Calculations on YRh2Ga2 (P4/nmm) with r²SCAN yield a ΔEf of -0.88 eV atom⁻¹.
Calculations on ZrW2MoS8 (Pmm2, No. 25) with GAM (remark: doubtful: it includes the strain energy of another functional's geometry) yield a ΔEf of -0.45 eV atom⁻¹.
With GGA-PBEsol, we obtain for NbRh2Al (P4/mmm, No. 123) a ΔEf of -0.78 eV atom⁻¹.
Calculations on MnGeSe4 (P2/m, No. 10) with r²SCAN+rVV10 yield a ΔEf of -0.44 eV atom⁻¹.
Calculations on V2Pt (Fmmm) with r²SCAN yield a ΔEf of -0.39 eV atom⁻¹.
Calculations on ScBi3S6 (P21/m, No. 11) with r²SCAN (remark: doubtful: it includes the strain energy of another functional's geometry) yield a ΔEf of -0.78 eV atom⁻¹.
With GGA-PBEsol, we obtain for Zn2WCu12 (C2/m) a ΔEf of 0.15 eV atom⁻¹.
With r²SCAN, we obtain for Ni2ZnAl2 (P4/mbm, No. 127) a ΔEf of -0.45 eV atom⁻¹.